First-principles data

1. Sn at the Σ3 (112)[1-10] coherent twin boundary in bcc W, replacing W, 2.71 solute atoms per nm²: PBEsol + Landauer transport (remark: the same calculation in r2SCAN missed its lab check on pure metals' clean boundaries; may not be converged) specific resistance added to the clean boundary's 0.495 fΩ m², specific resistance 1.46 fΩ m², mean electron reflection probability 57.4 %, Landauer conductance per area 0.3931 ×10¹⁵ S/m²
2. substitutional W on the Si sublattice at the Σ5 (310)[001] symmetric tilt boundary in fluorite CoSi2, solute coverage of 1.12 nm⁻²: LAK + Landauer transport (remark: the same calculation in r2SCAN missed its lab check on pure metals' clean boundaries; a lower structure may exist; may not be converged) specific resistance added to the clean boundary's 0.070 fΩ m², specific resistance 2.54 fΩ m², mean electron reflection probability 66.6 %, Landauer conductance per area 0.2624 ×10¹⁵ S/m²
3. Mn substituting for Al at the Σ5 (310)[001] symmetric tilt grain boundary in θ-CuAl2, 2.2 solute atoms per nm²: r²SCAN + Landauer transport (remark: this method missed its lab check on pure metals' clean boundaries; may include another fault beside the boundary; what a magnetic solute adds depends strongly on the functional; may not be converged) specific resistance added to the clean boundary's 0.136 fΩ m², specific resistance 0.638 fΩ m², mean electron reflection probability 37.1 %, Landauer conductance per area 0.5817 ×10¹⁵ S/m²
4. NiAl (CsCl structure) Σ3 (111)[1-10] STGB containing W substituted for Ni, solute coverage of 7.04 nm⁻²: LAK + Landauer transport (remark: the same calculation in r2SCAN missed its lab check on pure metals' clean boundaries; may not be converged) specific resistance added to the clean boundary's -0.090 fΩ m², specific resistance 0.627 fΩ m², mean electron reflection probability 40.3 %, Landauer conductance per area 0.6428 ×10¹⁵ S/m²
5. Mg on the Al site at the Σ11 (113)[1-10] symmetric tilt GB in L1_2 Al3Sc, solute coverage of 0.9 nm⁻²: PBEsol + Landauer transport (remark: the same calculation in r2SCAN missed its lab check on pure metals' clean boundaries; may not be converged) specific resistance added to the clean boundary's -0.020 fΩ m², specific resistance 1.70 fΩ m², mean electron reflection probability 49.4 %, Landauer conductance per area 0.2911 ×10¹⁵ S/m²
6. Si solute at the fcc Al Σ5 (001) twist boundary, replacing Al, 1.25 solute atoms per nm²: r²SCAN + Landauer transport (remark: this method missed its lab check on pure metals' clean boundaries; the solute changed the boundary's structure; may not be converged) specific resistance added to the clean boundary's 0.011 fΩ m², specific resistance 0.293 fΩ m², mean electron reflection probability 30.0 %, Landauer conductance per area 1.025 ×10¹⁵ S/m²
7. F solute at the fcc Cu Σ7 (321)[-111] STGB, replacing Cu, 1.05 solute atoms per nm²: PBEsol + Landauer transport (remark: the same calculation in r2SCAN missed its lab check on pure metals' clean boundaries; may not be converged) specific resistance added to the clean boundary's 0.085 fΩ m², specific resistance 0.240 fΩ m², mean electron reflection probability 21.6 %, Landauer conductance per area 0.8984 ×10¹⁵ S/m²
8. Al at the Σ = 9 (114)[1-10] symmetric tilt grain boundary in fcc Ir, replacing Ir, 0.8 solute atoms per nm²: PBEsol + SOC + Landauer transport (remark: the same calculation in r2SCAN missed its lab check on pure metals' clean boundaries; a lower structure may exist; may not be converged) specific resistance added to the clean boundary's 0.028 fΩ m², specific resistance 0.612 fΩ m², mean electron reflection probability 54.3 %, Landauer conductance per area 0.8877 ×10¹⁵ S/m²
9. Zn at the Σ7 (0001) twist grain boundary in hcp Ru, substituting for Ru, 0.75 solute atoms per nm²: PBEsol + Landauer transport (remark: the same calculation in r2SCAN missed its lab check on pure metals' clean boundaries; may not be converged) specific resistance added to the clean boundary's 0.047 fΩ m², specific resistance 0.672 fΩ m², mean electron reflection probability 53.0 %, Landauer conductance per area 0.7881 ×10¹⁵ S/m²
10. Sc at the Σ = 9 (221)[1-10] symmetric tilt grain boundary in bcc Mo, replacing Mo, 1.12 solute atoms per nm²: r²SCAN + Landauer transport (remark: this method missed its lab check on pure metals' clean boundaries; may not be converged) specific resistance added to the clean boundary's -0.032 fΩ m², specific resistance 0.861 fΩ m², mean electron reflection probability 50.8 %, Landauer conductance per area 0.5893 ×10¹⁵ S/m²
11. Ta at the Σ3 (112)[1-10] symmetric tilt grain boundary in fcc Rh, substituting for Rh, 5.65 solute atoms per nm²: PBEsol + Landauer transport (remark: the same calculation in r2SCAN missed its lab check on pure metals' clean boundaries; the solute hardly binds there; the solute's site lies off the boundary plane; may not be converged) specific resistance added to the clean boundary's 0.304 fΩ m², specific resistance 0.689 fΩ m², mean electron reflection probability 61.3 %, Landauer conductance per area 0.8893 ×10¹⁵ S/m²
12. Mo substituting for Ru at the Σ3 (111)[1-10] symmetric tilt grain boundary in CsCl-type RuAl, 3.24 solute atoms per nm²: PBEsol + Landauer transport (remark: the same calculation in r2SCAN missed its lab check on pure metals' clean boundaries; may not be converged) specific resistance added to the clean boundary's 0.62 fΩ m², specific resistance 2.11 fΩ m², mean electron reflection probability 74.5 %, Landauer conductance per area 0.3527 ×10¹⁵ S/m²
13. Al substituting for Si at the (111) twin boundary in MnP-type NiSi, 2.63 solute atoms per nm²: LAK + Landauer transport (remark: the same calculation in r2SCAN missed its lab check on pure metals' clean boundaries; the solute hardly binds there; the solute's site lies off the boundary plane; may not be converged) specific resistance added to the clean boundary's 0 fΩ m², specific resistance 1.63 fΩ m², mean electron reflection probability 49.7 %, Landauer conductance per area 0.3055 ×10¹⁵ S/m²
14. Mn substituting for Ti at the (131) twin boundary in C54 TiSi2, solute coverage 2.74 nm⁻², axes a < b < c: PBEsol + Landauer transport (remark: the same calculation in r2SCAN missed its lab check on pure metals' clean boundaries; the functionals differ widely on the added resistance; what a magnetic solute adds depends strongly on the functional; the functionals differ on the solute's moment; may not be converged; its magnetic state is unsure) specific resistance added to the clean boundary's 0.45 fΩ m², specific resistance 2.37 fΩ m², mean electron reflection probability 59.6 %, Landauer conductance per area 0.2515 ×10¹⁵ S/m²